Formula  Symmetry  Case  Functional  Remark  Computed band gap [eV]
rhombohedral Eu<sub>2</sub>PBr  R-3m  -  DFT-HSE06  doubtful  0.25
KRbGeI4  Cmcm  -  evGW0@r2SCAN  -  1.32
tetragonal MnCo<sub>4</sub>Ge<sub>6</sub>  I-42m  -  DFT-HSE06  -  0.00
HfTiAg2  P4mm  -  DFT-HSE06  -  0.00
tetragonal CdInGaGeN<sub>4</sub>  I-4  -  GW (G₀W₀@PBEsol)  -  1.39
Cs2CuAuCl2Br4  I4/mmm  -  DFT-HSE06  -  1.43
monoclinic NaZn<sub>2</sub>AlSeS<sub>3</sub>  Cm  -  DFT-r2SCAN  -  2.70
Co3Cu2  R-3m  (10-11) surface, 8.5 Å film  r2SCAN+rVV10  -  0.00
monoclinic CuZnGaS<sub>3</sub>  Cm  -  DFT-HSE06  -  1.77
FePb2C6N6  P-3  sheet, 2 layers  HISS  -  5.04
tetragonal EuOBr(100) surface  P4/nmm  thickness t = 9.9 Å  DFT-HSE06  doubtful  1.88
ScHf2N3  P-3m1  -  optB86b-vdW  -  0.00
Ca6O5F  C2/m  -  HISS  -  0.00
tetragonal MgNi<sub>2</sub>P<sub>2</sub>(100) surface  I4/mmm  thickness t = 9.6 Å  DFT-PBEsol  -  0.00
triclinic Ir<sub>2</sub>Rh<sub>3</sub>NiPt  P-1  -  DFT-PBEsol  -  0.00
trigonal CoNiCu<sub>4</sub>  P3m1  -  DFT-r2SCAN  -  0.00
monoclinic K<sub>2</sub>HOBr(010) surface  P2<sub>1</sub>/m  thickness t = 4.2 Å  HISS  -  5.43
Au2SnSb2  R-3m  (10-11) surface, 10.6 Å film  DFT-r2SCAN  -  0.00
orthorhombic Sr<sub>2</sub>Cu  Pnma  -  HISS  -  0.00
tetragonal NaCuC<sub>2</sub>(110) surface  P4/mmm  thickness t = 10.5 Å  DFT-HSE06  -  2.57
orthorhombic BeCdSe<sub>2</sub>(110) surface  Pmc2<sub>1</sub>  thickness t = 13.5 Å  DFT-r2SCAN  -  2.33
Y5SiSe4  I4/m  (100) surface, 4.5 Å film  DFT-PBEsol  -  0.00
PdNb2S4Se2  C2/m  sheet, 2 layers  HSE06+D3(BJ)  -  0.00
tetragonal Ti<sub>3</sub>Sn(100) surface  I4/mmm  thickness t = 8.0 Å  optPBE-vdW  -  0.00
tetragonal MoCoNi<sub>2</sub>Si<sub>5</sub>(100) surface  I-4m2  thickness t = 3.8 Å  HISS  -  0.00
rhombohedral ScI<sub>3</sub>  R-3  two-dimensional crystal, thickness 1 layer  HSE06+D3  -  3.31
Au6Ag5Cu  Immm  (001) surface, 12.1 Å film  DFT-HSE06  -  0.00
Sc3RhGa2  P4/mmm  (110) surface, 4.6 Å film  DFT-HSE06  -  0.00
hexagonal Sc<sub>4</sub>InSnC<sub>2</sub>(11-20) surface  P-6m2  thickness t = 8.3 Å  DFT-HSE06  -  0.00
HgGa2Se2  C2/m  (010) surface, 9.3 Å film  DFT-HSE06  -  1.35
BaCo<sub>2</sub>Si<sub>2</sub>  -  (101)-oriented slab, slab thickness of about 11 Å, indexed in the ordered cell, Si atoms nearest the surface replaced with Pb  DFT-PBEsol  -  0.00
rhombohedral In<sub>3</sub>Al<sub>2</sub>PSb<sub>4</sub>(11-20) surface  R3m  thickness t = 6.6 Å  DFT-HSE06  -  0.84